Calculated properties

## TcZnCu2O6 (space group P-1)
r²SCAN results
calculated min. direct gap: 0.30 eV

## Rb4MoO6 (space group C2)
r²SCAN results
calculated min. direct gap: 1.81 eV

## BaAgO2Cl (space group Fmmm)
HSE06 results
calculated min. direct gap: 2.67 eV

## MoCrI6 (space group Fdd2)
PBE results
calculated min. direct gap: 0.79 eV

## Mn4O3F2 (space group Pmma)
r²SCAN+U results
calculated min. direct gap: 1.62 eV

## beta-HfNBr
HSE06 results
calculated min. direct gap: 3.49 eV

## BeAl2GeO6 (space group Pmn21)
r²SCAN results
calculated min. direct gap: 5.40 eV

## HfCs2F6 (space group Fm-3m)
HSEsol results
calculated min. direct gap: 9.44 eV
ρ_calc: 4.76 g/cm³
decomposition energy (negative if stable): 27 meV atom⁻¹

## Al3CaGeS5 (space group P-3m1)
HSE06 results
calculated min. direct gap: 1.05 eV

## CuI2 (space group C2/m)
HSE06 results
calculated min. direct gap: 0.40 eV

## LiCsF2 (space group Fd-3m)
HSE06 results
calculated min. direct gap: 7.97 eV

## IrTeBr (space group Pmmn)
HSE06 results
calculated min. direct gap: 0.27 eV